We ran G0W0@ωB97X-D3(BJ)//ωB97X-D3(BJ) on gaseous TiF(NH2) (name: amidofluorotitanium) (remark: not checked against measurements) and found that its binding energy of occupied level 7 counted down from the HOMO, degenerate levels counted once is 16.1 eV, its binding energy of occupied level 8 counted down from the HOMO, degenerate levels counted once is 25.8 eV and its binding energy of occupied level 9 counted down from the HOMO, degenerate levels counted once is 34.5 eV.
We ran G0W0@ωB97X-D3(BJ)//ωB97X-D3(BJ) on gaseous As(NMe2) (name: (dimethylamido)arsenic) (remark: not checked against measurements; a ground state's spin is unsure) and found that its binding energy of occupied level 7 counted down from the HOMO, degenerate levels counted once is 13.6 eV, its binding energy of occupied level 8 counted down from the HOMO, degenerate levels counted once is 14.2 eV, its binding energy of occupied level 9 counted down from the HOMO, degenerate levels counted once is 14.8 eV, its binding energy of occupied level 10 counted down from the HOMO, degenerate levels counted once is 15.6 eV, its binding energy of occupied level 11 counted down from the HOMO, degenerate levels counted once is 15.6 eV and its binding energy of occupied level 12 counted down from the HOMO, degenerate levels counted once is 15.9 eV.
When gaseous Co(vtms)(CO)(NO) (name: carbonyl(nitrosyl)(vinyltrimethylsilane)cobalt) is calculated with G0W0@ωB97X-D3(BJ)//ωB97X-D3(BJ) (remark: not checked against measurements; spin-contaminated), the binding energy of occupied level 7 counted down from the HOMO, degenerate levels counted once is 10.5 eV, the binding energy of occupied level 8 counted down from the HOMO, degenerate levels counted once is 10.6 eV, the binding energy of occupied level 9 counted down from the HOMO, degenerate levels counted once is 10.8 eV, the binding energy of occupied level 10 counted down from the HOMO, degenerate levels counted once is 11.0 eV, the binding energy of occupied level 11 counted down from the HOMO, degenerate levels counted once is 11.0 eV and the binding energy of occupied level 12 counted down from the HOMO, degenerate levels counted once is 11.4 eV.
When gaseous V(NEtMe) (name: (ethylmethylamido)vanadium) is calculated with G0W0@ωB97X-D3(BJ)//ωB97X-D3(BJ) (remark: not checked against measurements), the binding energy of occupied level 7 counted down from the HOMO, degenerate levels counted once is 12.5 eV, the binding energy of occupied level 8 counted down from the HOMO, degenerate levels counted once is 13.3 eV, the binding energy of occupied level 9 counted down from the HOMO, degenerate levels counted once is 14.3 eV, the binding energy of occupied level 10 counted down from the HOMO, degenerate levels counted once is 14.9 eV, the binding energy of occupied level 11 counted down from the HOMO, degenerate levels counted once is 15.3 eV and the binding energy of occupied level 12 counted down from the HOMO, degenerate levels counted once is 15.7 eV.
When gaseous AsCl2(hmds) (name: (bis(trimethylsilyl)amino)dichloroarsine) is calculated with G0W0@ωB97X-D3(BJ)//ωB97X-D3(BJ), the binding energy of occupied level 7 counted down from the HOMO, degenerate levels counted once is 11.9 eV, the binding energy of occupied level 8 counted down from the HOMO, degenerate levels counted once is 12.1 eV, the binding energy of occupied level 9 counted down from the HOMO, degenerate levels counted once is 12.6 eV, the binding energy of occupied level 10 counted down from the HOMO, degenerate levels counted once is 13.6 eV, the binding energy of occupied level 11 counted down from the HOMO, degenerate levels counted once is 13.9 eV and the binding energy of occupied level 12 counted down from the HOMO, degenerate levels counted once is 14.2 eV.
When gaseous P(vinyl)2 (name: divinylphosphorus) is calculated with G0W0@ωB97X-D3(BJ)//ωB97X-D3(BJ) (remark: not checked against measurements), the binding energy of occupied level 7 counted down from the HOMO, degenerate levels counted once is 11.8 eV, the binding energy of occupied level 8 counted down from the HOMO, degenerate levels counted once is 12.2 eV, the binding energy of occupied level 9 counted down from the HOMO, degenerate levels counted once is 13.9 eV, the binding energy of occupied level 10 counted down from the HOMO, degenerate levels counted once is 14.2 eV, the binding energy of occupied level 11 counted down from the HOMO, degenerate levels counted once is 15.6 eV and the binding energy of occupied level 12 counted down from the HOMO, degenerate levels counted once is 16.2 eV.
We ran G0W0@ωB97X-D3(BJ)//ωB97X-D3(BJ) on gaseous WCl5(py) (name: pentachloro(pyridine)tungsten) (remark: not checked against measurements) and found that its binding energy of occupied level 7 counted down from the HOMO, degenerate levels counted once is 11.6 eV, its binding energy of occupied level 8 counted down from the HOMO, degenerate levels counted once is 12.4 eV, its binding energy of occupied level 9 counted down from the HOMO, degenerate levels counted once is 12.5 eV, its binding energy of occupied level 10 counted down from the HOMO, degenerate levels counted once is 12.7 eV, its binding energy of occupied level 11 counted down from the HOMO, degenerate levels counted once is 13.1 eV and its binding energy of occupied level 12 counted down from the HOMO, degenerate levels counted once is 13.2 eV.
When gaseous MoCl5(thf) (name: pentachloro(tetrahydrofuran)molybdenum) is calculated with G0W0@ωB97X-D3(BJ)//ωB97X-D3(BJ) (remark: not checked against measurements), the binding energy of occupied level 7 counted down from the HOMO, degenerate levels counted once is 11.3 eV, the binding energy of occupied level 8 counted down from the HOMO, degenerate levels counted once is 11.3 eV, the binding energy of occupied level 9 counted down from the HOMO, degenerate levels counted once is 11.6 eV, the binding energy of occupied level 10 counted down from the HOMO, degenerate levels counted once is 12.3 eV, the binding energy of occupied level 11 counted down from the HOMO, degenerate levels counted once is 12.7 eV and the binding energy of occupied level 12 counted down from the HOMO, degenerate levels counted once is 12.9 eV.
When gaseous MoOS2 (name: oxodisulfidomolybdenum) is calculated with G0W0@ωB97X-D3(BJ)//ωB97X-D3(BJ) (remark: not checked against measurements), the binding energy of occupied level 7 counted down from the HOMO, degenerate levels counted once is 13.7 eV, the binding energy of occupied level 8 counted down from the HOMO, degenerate levels counted once is 13.9 eV, the binding energy of occupied level 9 counted down from the HOMO, degenerate levels counted once is 20.9 eV and the binding energy of occupied level 10 counted down from the HOMO, degenerate levels counted once is 28.2 eV.
When gaseous In(CF3)2 (name: bis(trifluoromethyl)indium) is calculated with G0W0@ωB97X-D3(BJ)//ωB97X-D3(BJ) (remark: not checked against measurements), the binding energy of occupied level 7 counted down from the HOMO, degenerate levels counted once is 15.6 eV, the binding energy of occupied level 8 counted down from the HOMO, degenerate levels counted once is 16.6 eV, the binding energy of occupied level 9 counted down from the HOMO, degenerate levels counted once is 18.8 eV, the binding energy of occupied level 10 counted down from the HOMO, degenerate levels counted once is 19.2 eV, the binding energy of occupied level 11 counted down from the HOMO, degenerate levels counted once is 19.8 eV and the binding energy of occupied level 12 counted down from the HOMO, degenerate levels counted once is 23.0 eV.
When gaseous GeF2Cl2 (name: dichlorodifluorogermane) is calculated with G0W0@ωB97X-D3(BJ)//ωB97X-D3(BJ), the binding energy of occupied level 7 counted down from the HOMO, degenerate levels counted once is 16.8 eV, the binding energy of occupied level 8 counted down from the HOMO, degenerate levels counted once is 17.3 eV and the binding energy of occupied level 9 counted down from the HOMO, degenerate levels counted once is 20.0 eV.
When gaseous pyrazole is calculated with G0W0@ωB97X-D3(BJ)//ωB97X-D3(BJ), the binding energy of occupied level 7 counted down from the HOMO, degenerate levels counted once is 15.5 eV, the binding energy of occupied level 8 counted down from the HOMO, degenerate levels counted once is 18.3 eV and the binding energy of occupied level 9 counted down from the HOMO, degenerate levels counted once is 19.7 eV.